Calculated properties

Si(110) surface with each topmost Si atom bonded to one H atom, etch step (*Si)(*SiH)SiCl2 + HCl(g) → (*SiH)SiCl3 + *SiH (HCl breaking the Si-Si back bond; once the site has reacted with 1 HCl), lateral cell size: 1.25 nm² by HSE06-D3(BJ)//r2SCAN+rVV10 (remark: its k-points omit Γ, so the gap may be too wide) => theoretical Eg of the thin slab before reaction, surface states included 2.47 eV, vacuum-referenced highest occupied eigenvalue of the slab prior to the step -5.81 eV, lowest unoccupied level of the slab relative to the vacuum level before reaction -3.34 eV, theoretical transition-state bandgap of the thin slab with surface states 1.17 eV, theoretical electronic band gap of the product-adsorbed thin slab, with surface states included 2.54 eV
a-SiO₂ with Si-CH₃ species at an areal density of 4.1 nm⁻², etch step (*O)3Si(CH3) + H2O(g) → (*O)2Si(CH3)(OH) + *OH (H2O breaking the Si-O back bond), Si site with initial Si-O bond lengths of 1.62, 1.64 and 1.67 Å and Si-C of 1.85 Å, cleavage of the 1.62 Å bond, 1.45 nm² surface cell by r2SCAN+rVV10 (remark: may include the release of crowding strain; one patch of a glass that a learned potential made; one site of one small amorphous model) => theoretical electronic band gap of the product-adsorbed thin slab, with surface states included 6.01 eV
a-Si₃N₄ surface model with 4.3 NH₂ sites and 4.3 NH sites per nm², etch step (*N)2(*NH)Si(NH2) + HCl(g) → (*N)2(*NH)SiCl + NH3(g) (HCl replacing NH2), Si site with initial Si-N bond lengths of 1.71, 1.71, 1.81 and 1.85 Å, cleavage of the 1.71 Å bond, 1.16 nm² surface cell by HSE06-D3(BJ)//r2SCAN+rVV10 (remark: one patch of a glass that a learned potential made; one site of one small amorphous model; the surface is metastable, as it has a lower form) => theoretical Eg of the thin slab before reaction, surface states included 4.34 eV, vacuum-referenced highest occupied eigenvalue of the slab prior to the step -5.17 eV, lowest unoccupied level of the slab relative to the vacuum level before reaction -0.83 eV